isolated slab with 6 metal-atom layers built from bulk P21/c ZrO2 in the (111) orientation, bare, doped with 1 Al for Zr and 1 interstitial H per 49 Å² cell, dopants in the outermost cation layer by r2SCAN on r2SCAN+rVV10 geometries (remark: not checked against measurements; includes a lasting rearrangement of the host) -> ΔE_sol(Al) (corundum + H2O in, monoclinic ZrO2 out) 0.071 eV per Al, doping-induced change in the vacuum level difference (dopant-side surface minus opposite surface) -0.40 eV